First-principles data

Co2PtNi2Al5 intermetallic, thin (101)-oriented layer, roughly 8 angstroms thick, using the ordered phase's crystallographic axes, outermost aluminum atoms replaced by copper
functional: DFT-PBEsol
workfunction: 4.46 eV